Calculated properties

## trigonal Th3CN2 (space group P-3m1, no. 164), (01-12) surface
DFT-PBE results
work function: 2.02 eV

## Si: the Si(001) surface with 1 Cl, 2 F and 1 H added, structure 4af4e5
Our DFT code (PBEsol) results
energy from the start: -1.39 eV

## In2O3: In2O3 with 4 O added, in charge state −2, structure 5d70bd
Our DFT code (PBEsol) results
energy from the start: -0.16 eV

## HT-TiPtGe (space group Pnma), (112) surface
DFT-r2SCAN results
surface energy: 1.63 J/m2

## monoclinic RbI7 (space group P21/c, no. 14), treated as non-magnetic
r2SCAN+rVV10 results
calculated least direct gap: 1.30 eV

## cubic ZrO
DFT-PBE results
net moment: 0.00 μB/atom

## hexagonal Cs2LiScBr6 (space group P63mc, no. 186)
r2SCAN+rVV10 results
energy of formation: -2.03 eV/atom

## CuI with 20% CuBr, doped with 10^16.35 cm⁻³ Se, grown at 225 °C with anion share 0.74
VASP (PBEsol with hybrid band edges) results
log10 of the holes per cm³: 18.43
acceptor level: 0.433 eV
log10 of the compensating charge per cm³: 17.27
log10 of the solubility per cm³: 17.48
supersaturation: -0.0560 eV